Relaxed structures from a DFT study of Ag on Si's site in SiGe (F-43m)

They can include metastable forms and reference structures, such as a clean host or a free molecule. Learned potentials proposed many of the starting structures, and made any amorphous part.

A periodic cell (AgGe108Si107, net moment 1 μB), relaxed in HSE06:
216
Lattice="-0.0001 0 -16.6403 16.6402 0 0.0001 0 -16.6402 0" pbc="T T T"
Ge 16.574 -16.576 -16.575
Ge 2.838 -2.839 -16.575
Si 6.933 -15.254 -15.255
Si 12.479 -15.254 -15.254
Si 4.159 -12.481 -15.255
Si 9.707 -12.48 -15.253
Si 15.253 -12.48 -15.254
Si 1.386 -9.707 -15.253
Si 6.934 -9.707 -15.253
Si 12.48 -9.707 -15.253
Si 4.159 -6.934 -15.254
Si 9.707 -6.934 -15.253
Si 15.254 -6.932 -15.255
Si 6.933 -4.16 -15.254
Si 12.481 -4.159 -15.255
Si 9.707 -1.387 -15.253
Si 1.385 -15.241 -15.239
Si 1.388 -4.174 -15.24
Si 4.173 -1.389 -15.239
Si 15.239 -1.385 -15.24
Ge -0.001 -13.853 -13.852
Ge 5.545 -13.868 -13.868
Ge 11.093 -13.866 -13.867
Ge 2.774 -11.093 -13.867
Ge 8.32 -11.094 -13.867
Ge 13.866 -11.093 -13.867
Ge -0.001 -8.321 -13.867
Ge 5.547 -8.321 -13.867
Ge 11.094 -8.32 -13.867
Ge 2.773 -5.562 -13.853
Ge 8.32 -5.548 -13.867
Ge 13.868 -5.546 -13.869
Ge 0.002 -2.772 -13.868
Ge 5.561 -2.774 -13.852
Ge 11.093 -2.774 -13.867
Ge 2.771 -0.002 -13.867
Ge 8.321 0 -13.867
Ge 13.852 0 -13.852
Si 4.159 -15.255 -12.481
Si 9.706 -15.253 -12.48
Si 15.253 -15.254 -12.48
Si 1.389 -12.47 -12.471
Si 6.933 -12.481 -12.482
Si 12.48 -12.481 -12.481
Si 4.16 -9.707 -12.48
Si 9.707 -9.707 -12.481
Si 15.252 -9.707 -12.48
Si 1.384 -6.943 -12.471
Si 6.933 -6.933 -12.481
Si 12.481 -6.933 -12.481
Si 4.159 -4.16 -12.48
Si 9.707 -4.161 -12.481
Si 15.254 -4.159 -12.482
Si 1.386 -1.387 -12.479
Si 6.943 -1.385 -12.471
Si 12.47 -1.389 -12.471
Ge 11.089 -16.638 -11.09
Ge 2.774 -13.866 -11.094
Ge 8.32 -13.866 -11.095
Ge 13.866 -13.866 -11.094
Ge 5.547 -11.094 -11.095
Ge 11.093 -11.094 -11.094
Ge 16.638 -11.089 -11.09
Ge 2.775 -8.324 -11.09
Ge 8.32 -8.32 -11.094
Ge 13.866 -8.32 -11.094
Ge -0.001 -5.547 -11.093
Ge 5.547 -5.548 -11.094
Ge 11.094 -5.548 -11.094
Ge 2.773 -2.774 -11.093
Ge 8.324 -2.775 -11.09
Ge 13.866 -2.774 -11.093
Ge 0 0 -11.093
Ge 5.547 0 -11.094
Si 1.386 -15.253 -9.708
Si 6.934 -15.253 -9.708
Si 12.48 -15.253 -9.707
Si 4.16 -12.48 -9.708
Si 9.707 -12.48 -9.707
Si 15.252 -12.48 -9.707
Si 1.386 -9.706 -9.708
Si 6.933 -9.707 -9.707
Si 12.48 -9.707 -9.707
Si 4.16 -6.934 -9.707
Si 9.707 -6.933 -9.707
Si 15.252 -6.934 -9.707
Si 1.386 -4.161 -9.707
Si 6.934 -4.161 -9.707
Si 12.48 -4.161 -9.708
Si 4.161 -1.387 -9.708
Si 9.707 -1.387 -9.708
Si 15.253 -1.387 -9.707
Ge 8.325 -16.638 -8.326
Ge -0.001 -13.866 -8.322
Ge 5.548 -13.866 -8.322
Ge 11.094 -13.866 -8.32
Ge 2.776 -11.088 -8.326
Ge 8.32 -11.093 -8.321
Ge 13.866 -11.094 -8.32
Ge 5.547 -8.32 -8.32
Ge 11.093 -8.32 -8.321
Ge 16.638 -8.325 -8.325
Ge 2.774 -5.547 -8.321
Ge 8.32 -5.547 -8.32
Ge 13.866 -5.548 -8.321
Ge -0.001 -2.774 -8.322
Ge 5.547 -2.774 -8.322
Ge 11.089 -2.775 -8.325
Ge 2.773 0 -8.322
Ge 13.866 0 -8.321
Si 4.159 -15.254 -6.935
Si 9.707 -15.253 -6.934
Si 15.254 -15.254 -6.933
Si 1.383 -12.469 -6.946
Si 6.933 -12.481 -6.934
Si 12.481 -12.481 -6.933
Si 4.16 -9.706 -6.934
Si 9.707 -9.707 -6.934
Si 15.252 -9.707 -6.934
Si 1.389 -6.943 -6.944
Si 6.933 -6.933 -6.933
Si 12.48 -6.933 -6.933
Si 4.159 -4.16 -6.934
Si 9.707 -4.161 -6.934
Si 15.253 -4.16 -6.934
Si 1.386 -1.387 -6.936
Si 6.945 -1.39 -6.946
Si 12.47 -1.385 -6.944
Ge 2.775 -13.849 -5.565
Ge -0.001 -5.562 -5.562
Ge 13.852 -2.774 -5.562
Ge 5.564 0.001 -5.565
Ge 8.321 -13.866 -5.548
Ge 13.868 -13.868 -5.546
Ge -0.001 -11.093 -5.548
Ge 5.548 -11.093 -5.548
Ge 11.094 -11.094 -5.548
Ge 2.774 -8.321 -5.548
Ge 8.32 -8.32 -5.548
Ge 13.866 -8.321 -5.548
Ge 5.545 -5.546 -5.546
Ge 11.093 -5.548 -5.548
Ge 2.77 -2.773 -5.548
Ge 8.321 -2.774 -5.548
Ge 0 -0.004 -5.548
Ge 11.093 0 -5.548
Si 6.935 -15.254 -4.16
Si 12.481 -15.255 -4.16
Si 1.383 -15.235 -4.179
Si 4.159 -12.479 -4.16
Si 9.707 -12.48 -4.161
Si 15.254 -12.481 -4.16
Si 1.386 -9.707 -4.161
Si 6.934 -9.706 -4.161
Si 12.48 -9.707 -4.161
Si 4.159 -6.933 -4.16
Si 9.706 -6.934 -4.161
Si 15.253 -6.934 -4.16
Si 1.385 -4.175 -4.174
Si 6.933 -4.16 -4.16
Si 12.479 -4.16 -4.16
Si 4.179 -1.391 -4.179
Si 9.707 -1.387 -4.161
Si 15.239 -1.389 -4.173
Ge 2.863 -16.551 -2.864
Ge 0 -13.866 -2.77
Ge 11.093 -13.867 -2.774
Ge 5.564 -13.849 -2.775
Ge 2.773 -11.092 -2.774
Ge 8.325 -11.088 -2.776
Ge 13.866 -11.093 -2.774
Ge 0 -8.321 -2.774
Ge 5.547 -8.321 -2.774
Ge 11.089 -8.324 -2.776
Ge 13.852 -5.562 -2.774
Ge 2.771 -5.547 -2.772
Ge 8.321 -5.547 -2.774
Ge 5.547 -2.773 -2.77
Ge 11.093 -2.774 -2.774
Ge 16.574 -2.839 -2.838
Ge 8.322 0 -2.774
Ge 13.867 -0.002 -2.772
Si 9.707 -15.253 -1.387
Si 4.179 -15.235 -1.383
Si 15.239 -15.241 -1.385
Si 1.387 -12.478 -1.387
Si 6.945 -12.469 -1.384
Si 12.47 -12.47 -1.389
Si 4.161 -9.707 -1.387
Si 9.707 -9.706 -1.387
Si 15.253 -9.707 -1.387
Si 1.386 -6.935 -1.387
Si 6.943 -6.943 -1.389
Si 12.47 -6.943 -1.385
Si 4.173 -4.175 -1.385
Si 9.707 -4.161 -1.387
Si 15.239 -4.174 -1.389
Ag 1.393 -1.38 -1.394
Si 6.935 -1.387 -1.387
Si 12.479 -1.387 -1.387
Ge 2.77 -13.866 -0.001
Ge 8.321 -13.867 0
Ge 13.852 -13.853 0
Ge -0.001 -11.093 0
Ge 5.547 -11.093 0
Ge 11.089 -11.089 0.001
Ge 2.773 -8.321 0
Ge 8.324 -8.324 0.001
Ge 13.866 -8.321 0
Ge 5.561 -5.562 0
Ge 0.002 -5.546 -0.002
Ge 11.093 -5.547 0
Ge 8.321 -2.774 0
Ge 13.868 -2.772 -0.002
Ge 5.547 -0.004 -0.001
Ge 11.093 0 0

A periodic cell (AgGe108Si107, net moment 3 μB), relaxed in HSE06:
216
Lattice="-0.0001 0 -16.6403 16.6402 0 0.0001 0 -16.6402 0" pbc="T T T"
Ge 16.575 -16.575 -16.574
Ge 11.089 -11.089 -16.638
Ge 8.324 -8.325 -16.638
Ge 2.837 -2.84 -16.574
Si 6.933 -15.255 -15.254
Si 12.48 -15.254 -15.253
Si 4.159 -12.481 -15.254
Si 9.707 -12.48 -15.252
Si 15.253 -12.48 -15.253
Si 1.387 -9.707 -15.252
Si 6.934 -9.707 -15.252
Si 12.48 -9.707 -15.252
Si 4.16 -6.934 -15.253
Si 9.707 -6.934 -15.252
Si 15.255 -6.933 -15.254
Si 6.934 -4.16 -15.253
Si 12.481 -4.159 -15.254
Si 9.707 -1.387 -15.252
Si 1.385 -15.24 -15.238
Si 1.388 -4.175 -15.239
Si 4.173 -1.389 -15.239
Si 15.24 -1.385 -15.239
Ge -0.001 -13.852 -13.851
Ge 5.546 -13.868 -13.867
Ge 11.093 -13.867 -13.866
Ge 2.774 -11.093 -13.866
Ge 8.32 -11.094 -13.866
Ge 13.866 -11.093 -13.866
Ge -0.001 -8.321 -13.866
Ge 5.547 -8.321 -13.866
Ge 11.094 -8.32 -13.866
Ge 2.774 -5.562 -13.852
Ge 8.32 -5.548 -13.866
Ge 13.868 -5.546 -13.868
Ge 0.002 -2.772 -13.867
Ge 5.561 -2.774 -13.852
Ge 11.093 -2.774 -13.866
Ge 2.772 -0.002 -13.866
Ge 8.321 0 -13.866
Ge 13.852 0 -13.852
Si 4.159 -15.255 -12.48
Si 9.707 -15.253 -12.48
Si 15.253 -15.254 -12.479
Si 1.389 -12.47 -12.47
Si 6.933 -12.481 -12.481
Si 12.48 -12.481 -12.48
Si 4.161 -9.707 -12.48
Si 9.707 -9.707 -12.48
Si 15.253 -9.707 -12.48
Si 1.384 -6.944 -12.47
Si 6.933 -6.933 -12.48
Si 12.481 -6.933 -12.481
Si 4.16 -4.16 -12.479
Si 9.707 -4.161 -12.48
Si 15.255 -4.159 -12.481
Si 1.387 -1.387 -12.478
Si 6.943 -1.385 -12.47
Si 12.47 -1.389 -12.47
Ge 2.774 -13.867 -11.093
Ge 8.32 -13.866 -11.094
Ge 13.866 -13.867 -11.093
Ge 5.548 -11.094 -11.094
Ge 11.094 -11.094 -11.093
Ge 16.638 -11.089 -11.089
Ge 2.775 -8.324 -11.089
Ge 8.32 -8.32 -11.093
Ge 13.866 -8.32 -11.094
Ge -0.001 -5.547 -11.093
Ge 5.547 -5.548 -11.093
Ge 11.094 -5.548 -11.094
Ge 2.773 -2.774 -11.092
Ge 8.325 -2.776 -11.089
Ge 13.866 -2.774 -11.093
Ge 0 0 -11.092
Ge 5.547 0 -11.093
Ge 11.089 0.002 -11.089
Si 1.386 -15.253 -9.707
Si 6.934 -15.253 -9.707
Si 12.48 -15.253 -9.706
Si 4.161 -12.48 -9.707
Si 9.707 -12.481 -9.706
Si 15.253 -12.48 -9.706
Si 1.386 -9.706 -9.707
Si 6.933 -9.707 -9.706
Si 12.48 -9.707 -9.706
Si 4.161 -6.934 -9.706
Si 9.707 -6.934 -9.706
Si 15.253 -6.934 -9.707
Si 1.387 -4.161 -9.707
Si 6.934 -4.161 -9.706
Si 12.48 -4.161 -9.707
Si 4.161 -1.387 -9.707
Si 9.707 -1.387 -9.707
Si 15.253 -1.387 -9.706
Ge 8.326 -16.638 -8.325
Ge -0.001 -13.867 -8.321
Ge 5.548 -13.866 -8.321
Ge 11.094 -13.866 -8.319
Ge 2.776 -11.088 -8.325
Ge 8.32 -11.094 -8.32
Ge 13.866 -11.094 -8.319
Ge 5.548 -8.32 -8.319
Ge 11.094 -8.32 -8.32
Ge 16.638 -8.325 -8.324
Ge 2.774 -5.548 -8.321
Ge 8.32 -5.548 -8.319
Ge 13.866 -5.548 -8.32
Ge -0.001 -2.774 -8.321
Ge 5.547 -2.774 -8.321
Ge 11.089 -2.776 -8.324
Ge 2.773 0 -8.321
Ge 13.866 0 -8.321
Si 4.16 -15.254 -6.934
Si 9.707 -15.253 -6.933
Si 15.254 -15.255 -6.933
Si 1.384 -12.469 -6.945
Si 6.933 -12.481 -6.933
Si 12.481 -12.481 -6.932
Si 4.161 -9.706 -6.933
Si 9.707 -9.707 -6.933
Si 15.253 -9.707 -6.933
Si 1.389 -6.944 -6.943
Si 6.933 -6.933 -6.932
Si 12.48 -6.933 -6.933
Si 4.159 -4.16 -6.933
Si 9.707 -4.161 -6.933
Si 15.253 -4.16 -6.933
Si 1.387 -1.387 -6.935
Si 6.945 -1.39 -6.945
Si 12.47 -1.385 -6.943
Ge 2.775 -13.849 -5.564
Ge -0.001 -5.562 -5.561
Ge 13.852 -2.774 -5.561
Ge 5.564 0.001 -5.564
Ge 8.321 -13.866 -5.547
Ge 13.868 -13.868 -5.545
Ge -0.001 -11.093 -5.547
Ge 5.548 -11.093 -5.547
Ge 11.094 -11.094 -5.547
Ge 2.774 -8.321 -5.547
Ge 8.32 -8.32 -5.547
Ge 13.866 -8.321 -5.547
Ge 5.546 -5.546 -5.545
Ge 11.093 -5.548 -5.547
Ge 2.77 -2.774 -5.547
Ge 8.321 -2.774 -5.547
Ge 0 -0.004 -5.547
Ge 11.093 0 -5.547
Si 6.935 -15.254 -4.159
Si 12.481 -15.255 -4.159
Si 1.383 -15.235 -4.179
Si 4.16 -12.479 -4.159
Si 9.708 -12.48 -4.16
Si 15.254 -12.481 -4.159
Si 1.387 -9.707 -4.16
Si 6.934 -9.706 -4.16
Si 12.48 -9.707 -4.16
Si 4.159 -6.933 -4.159
Si 9.707 -6.934 -4.16
Si 15.253 -6.935 -4.159
Si 1.385 -4.175 -4.173
Si 6.933 -4.16 -4.159
Si 12.48 -4.161 -4.159
Si 4.179 -1.391 -4.178
Si 9.707 -1.387 -4.16
Si 15.239 -1.389 -4.173
Ge 2.863 -16.55 -2.863
Ge 0 -13.866 -2.77
Ge 11.093 -13.867 -2.773
Ge 5.565 -13.849 -2.774
Ge 2.773 -11.092 -2.773
Ge 8.326 -11.088 -2.775
Ge 13.866 -11.093 -2.773
Ge 0 -8.321 -2.773
Ge 5.547 -8.321 -2.774
Ge 11.089 -8.325 -2.775
Ge 13.852 -5.562 -2.773
Ge 2.772 -5.547 -2.772
Ge 8.321 -5.547 -2.773
Ge 5.547 -2.773 -2.769
Ge 11.093 -2.774 -2.773
Ge 16.575 -2.84 -2.837
Ge 8.322 0 -2.773
Ge 13.868 -0.002 -2.771
Si 9.707 -15.253 -1.386
Si 4.179 -15.235 -1.382
Si 15.239 -15.241 -1.384
Si 1.387 -12.478 -1.386
Si 6.945 -12.469 -1.383
Si 12.47 -12.471 -1.388
Si 4.161 -9.707 -1.386
Si 9.707 -9.707 -1.386
Si 15.253 -9.707 -1.386
Si 1.387 -6.935 -1.386
Si 6.943 -6.943 -1.388
Si 12.47 -6.944 -1.384
Si 4.173 -4.175 -1.384
Si 9.707 -4.161 -1.386
Si 15.24 -4.175 -1.388
Ag 1.394 -1.38 -1.393
Si 6.935 -1.387 -1.386
Si 12.479 -1.387 -1.386
Ge 2.77 -13.866 0
Ge 8.321 -13.867 0.001
Ge 13.852 -13.853 0.001
Ge 0 -11.093 0.001
Ge 5.547 -11.093 0.001
Ge 2.773 -8.321 0.001
Ge 13.866 -8.321 0.001
Ge 5.561 -5.562 0.001
Ge 0.002 -5.546 -0.001
Ge 11.093 -5.547 0.001
Ge 8.321 -2.774 0.001
Ge 13.868 -2.772 -0.002
Ge 5.547 -0.004 0
Ge 11.093 0 0.001

A periodic cell (AgGe108Si107, charge -2, net moment 1 μB), relaxed in HSE06:
216
Lattice="-0.0001 0 -16.6403 16.6402 0 0.0001 0 -16.6402 0" pbc="T T T"
Ge 2.779 -13.86 -16.633
Ge 8.319 -13.871 -16.638
Ge 5.553 -11.088 -16.637
Ge 8.336 -8.328 -16.638
Ge 2.81 -2.805 -16.594
Ge 5.521 -0.013 -16.633
Si 6.924 -15.265 -15.26
Si 12.492 -15.257 -15.259
Si 4.162 -12.473 -15.252
Si 9.71 -12.486 -15.253
Si 15.255 -12.483 -15.255
Si 1.389 -9.704 -15.253
Si 12.484 -9.706 -15.255
Si 9.715 -6.929 -15.254
Si 15.268 -6.92 -15.268
Si 12.502 -4.145 -15.27
Si 9.709 -1.387 -15.256
Si 15.303 -1.359 -15.299
Si 1.38 -15.222 -15.232
Si 6.941 -9.706 -15.25
Si 4.167 -6.935 -15.247
Si 1.442 -4.183 -15.243
Si 6.931 -4.164 -15.249
Si 4.177 -1.441 -15.233
Ge 5.546 -13.871 -13.868
Ge 11.101 -13.873 -13.87
Ge 2.776 -11.088 -13.861
Ge 8.324 -11.099 -13.865
Ge 13.87 -11.095 -13.87
Ge 0.001 -8.315 -13.868
Ge 5.551 -8.322 -13.863
Ge 11.098 -8.319 -13.868
Ge 8.324 -5.545 -13.867
Ge 13.876 -5.541 -13.875
Ge 0.024 -2.774 -13.901
Ge 11.103 -2.774 -13.874
Ge 2.781 -0.011 -13.888
Ge 8.32 -0.002 -13.866
Ge 13.886 -0.016 -13.884
Ge 0.012 -13.842 -13.844
Ge 2.768 -5.577 -13.839
Ge 5.577 -2.765 -13.836
Si 4.155 -15.264 -12.487
Si 9.709 -15.255 -12.483
Si 15.259 -15.256 -12.49
Si 1.389 -12.463 -12.462
Si 6.934 -12.485 -12.48
Si 12.483 -12.483 -12.483
Si 4.164 -9.706 -12.473
Si 9.709 -9.707 -12.481
Si 15.255 -9.706 -12.484
Si 1.392 -6.955 -12.459
Si 6.936 -6.931 -12.478
Si 12.487 -6.929 -12.487
Si 4.165 -4.165 -12.481
Si 9.713 -4.159 -12.482
Si 15.269 -4.146 -12.499
Si 1.391 -1.387 -12.493
Si 6.957 -1.392 -12.457
Si 12.486 -1.383 -12.486
Ge 2.776 -13.87 -11.093
Ge 8.321 -13.871 -11.093
Ge 13.869 -13.873 -11.1
Ge 0 -11.087 -11.087
Ge 5.548 -11.099 -11.09
Ge 11.095 -11.096 -11.095
Ge 2.776 -8.33 -11.077
Ge 8.321 -8.321 -11.093
Ge 13.868 -8.319 -11.098
Ge 0.002 -5.543 -11.1
Ge 5.547 -5.546 -11.089
Ge 11.097 -5.548 -11.097
Ge 2.775 -2.774 -11.098
Ge 8.333 -2.776 -11.081
Ge 13.872 -2.774 -11.101
Ge 0.004 -0.004 -11.099
Ge 5.549 -0.002 -11.092
Ge 11.095 -0.003 -11.095
Si 1.387 -15.257 -9.707
Si 6.932 -15.255 -9.703
Si 12.481 -15.255 -9.709
Si 4.161 -12.485 -9.703
Si 9.707 -12.482 -9.706
Si 15.253 -12.485 -9.71
Si 1.387 -9.712 -9.707
Si 6.933 -9.707 -9.704
Si 12.481 -9.707 -9.709
Si 4.161 -6.93 -9.7
Si 9.707 -6.932 -9.707
Si 15.253 -6.93 -9.714
Si 1.387 -4.158 -9.707
Si 6.933 -4.159 -9.701
Si 12.481 -4.159 -9.712
Si 4.159 -1.387 -9.705
Si 9.707 -1.387 -9.707
Si 15.255 -1.387 -9.708
Ge 5.545 -13.873 -8.313
Ge 11.092 -13.871 -8.32
Ge 16.638 -13.87 -8.32
Ge 2.774 -11.088 -8.326
Ge 8.318 -11.096 -8.318
Ge 13.865 -11.099 -8.323
Ge 5.546 -8.319 -8.315
Ge 11.093 -8.321 -8.32
Ge 16.638 -8.33 -8.337
Ge 2.772 -5.543 -8.314
Ge 8.317 -5.548 -8.316
Ge 13.867 -5.546 -8.324
Ge -0.001 -2.774 -8.315
Ge 5.542 -2.775 -8.312
Ge 11.081 -2.776 -8.332
Ge 2.77 -0.004 -8.314
Ge 8.319 -0.003 -8.318
Ge 13.865 -0.002 -8.321
Si 1.384 -12.464 -6.95
Si 1.381 -6.956 -6.956
Si 12.457 -1.392 -6.957
Si 4.154 -15.257 -6.923
Si 9.704 -15.256 -6.93
Si 15.259 -15.264 -6.926
Si 6.93 -12.483 -6.93
Si 12.48 -12.485 -6.933
Si 4.159 -9.707 -6.929
Si 9.705 -9.707 -6.932
Si 15.25 -9.706 -6.94
Si 6.927 -6.93 -6.927
Si 12.478 -6.931 -6.935
Si 9.701 -4.159 -6.931
Si 15.249 -4.165 -6.932
Si 4.146 -4.147 -6.915
Si 1.383 -1.387 -6.921
Si 6.928 -1.384 -6.927
Ge 2.761 -13.844 -5.567
Ge 16.637 -11.088 -5.552
Ge 0.006 -5.578 -5.575
Ge 13.837 -2.765 -5.578
Ge 8.313 -13.874 -5.543
Ge 13.868 -13.871 -5.545
Ge 5.544 -11.095 -5.543
Ge 11.09 -11.099 -5.547
Ge 2.773 -8.316 -5.545
Ge 8.316 -8.319 -5.545
Ge 13.863 -8.322 -5.55
Ge 5.539 -5.541 -5.538
Ge 11.09 -5.545 -5.546
Ge 2.75 -2.776 -5.514
Ge 8.312 -2.774 -5.54
Ge 5.528 -0.016 -5.529
Ge 11.094 -0.002 -5.547
Ge 16.632 -0.011 -5.526
Si 6.922 -15.257 -4.154
Si 12.491 -15.265 -4.153
Si 1.391 -15.224 -4.179
Si 4.158 -12.484 -4.158
Si 9.704 -12.486 -4.16
Si 15.252 -12.473 -4.161
Si 1.385 -9.704 -4.16
Si 6.93 -9.707 -4.158
Si 12.473 -9.706 -4.163
Si 9.7 -6.929 -4.16
Si 15.248 -6.935 -4.166
Si 1.332 -4.185 -4.173
Si 12.484 -4.164 -4.164
Si 9.706 -1.387 -4.157
Si 15.237 -1.441 -4.18
Si 4.147 -6.92 -4.146
Si 6.913 -4.146 -4.144
Si 4.112 -1.362 -4.115
Ge 2.758 -16.54 -2.771
Ge 11.095 -13.871 -2.775
Ge 16.634 -13.86 -2.779
Ge 5.562 -13.848 -2.759
Ge 2.773 -11.092 -2.772
Ge 8.326 -11.089 -2.773
Ge 13.861 -11.088 -2.776
Ge 0 -8.315 -2.774
Ge 5.546 -8.316 -2.773
Ge 11.078 -8.328 -2.775
Ge 13.845 -5.572 -2.767
Ge 2.764 -5.52 -2.764
Ge 8.313 -5.542 -2.771
Ge 11.1 -2.773 -2.774
Ge 16.608 -2.805 -2.824
Ge 8.313 -0.004 -2.769
Ge 13.894 -0.013 -2.779
Ge 5.509 -2.774 -2.748
Si 9.707 -15.257 -1.386
Si 4.17 -15.231 -1.393
Si 15.242 -15.229 -1.377
Si 1.387 -12.481 -1.386
Si 6.948 -12.466 -1.384
Si 12.465 -12.465 -1.388
Si 4.161 -9.704 -1.385
Si 9.707 -9.712 -1.386
Si 15.253 -9.704 -1.388
Si 6.953 -6.953 -1.38
Si 12.462 -6.952 -1.393
Si 1.387 -6.925 -1.387
Si 9.707 -4.157 -1.386
Si 15.254 -4.175 -1.444
Ag 1.385 -1.424 -1.385
Si 6.919 -1.387 -1.382
Si 12.495 -1.387 -1.391
Si 4.163 -4.178 -1.329
Ge 0.017 -16.537 -0.004
Ge 13.85 -13.846 -0.013
Ge 0.001 -11.092 0
Ge 11.088 -11.088 0
Ge 2.774 -8.315 0.001
Ge 13.868 -8.315 0
Ge 5.57 -5.574 -0.006
Ge 0.011 -5.519 -0.009
Ge 11.101 -5.542 -0.002
Ge 8.315 -2.774 0.001
Ge 13.907 -2.772 -0.025
Ge 11.101 -0.004 -0.004
